Simulation summary

When the reaction SiMe2(C2H4CF3)(NMe2) → SiC6H13NF3* + CH3* (SiMe2(C2H4CF3)(NMe2) = (dimethylamino)dimethyl(3,3,3-trifluoropropyl)silane) on clean W(110) (in-plane cell area 1.13 nm²) is calculated with r2SCAN+rVV10, the Bader charge of the reacting W atom at the transition state is 0.08 e, the Bader charge of the reacting Si atom at the transition state is 2.53 e and the Bader charge of the reacting C atom at the transition state is -0.76 e.